Computed values

When FeCo₄Ga₅ (space group P4/mmm) is calculated with SevenNet-l3i5 (machine-learned potential), the lowest optical-branch frequency at the BZ center (negative for an imaginary mode) is 64.99 cm^-1. We ran PET-OMat-S (machine-learned potential) on Li₂MgSnTe₄ (space group I4̄) and found that its lowest optical-branch frequency at the BZ center (negative for an imaginary mode) is 40.86 cm^-1.